Calculated properties

tetragonal HfZr₂GeO₈ (P-4m2, no. 115) by LDA -> theoretical band gap 0.93 eV
GeSn3S7Se (P3m1) by LDA -> theoretical band gap 0.24 eV
TlAlAs2 (P4/mmm), at 1.5 GPa by PBE+D3(BJ) -> theoretical band gap 0.00 eV
rhombohedral Sn₄GeSeTe₄ (R3m, no. 160), at 4.5 GPa by HSE06 (remark: doubtful: the step to a band edge, which was taken from another method's bands, may not hold here) -> theoretical band gap 0.18 eV
Cr2F5 (C2/c) by WC -> theoretical band gap 0.30 eV
fluorite CdF2 (Fm-3m), at 4 GPa by HSE06@PBE -> theoretical band gap 5.20 eV [measured: CdF2 (Fm-3m) at ambient pressure: band gap 8.0 eV (approximate value)]
SrPbZrTiO6 (P4mm), +3% uniaxial strain along [001] by HSE06 -> theoretical band gap 3.26 eV
monoclinic Li₄InVO₆ (Cm, no. 8), +1% biaxial strain in the (001) plane by PBE0 -> theoretical band gap 4.88 eV
orthorhombic perovskite sodium tantalate (Pnma, no. 62), -2% uniaxial strain along [001] by HSE06@PBE -> theoretical band gap 4.43 eV [measured: unstrained NaTaO3 (orthorhombic, Pnma): band gap 4.1 eV (direct)]
rhombohedral TlGeI₃ (R3m, no. 160), +1.6% uniaxial strain along [0001] by GW (G₀W₀@PBE) -> theoretical band gap 1.57 eV
monoclinic ordered Ga₀.₈Al₀.₂As (Cm, no. 8) by HSE06@PBE -> theoretical band gap 1.14 eV [measured: Ga0.8Al0.2As (alloy, F-43m): band gap 1.76 eV (film, low temperature, -400 mV bias, photocurrent onset)]
hexagonal Cs₆AuCuO₂ (P-6m2, no. 187) by RPBE+D3 -> theoretical band gap 1.66 eV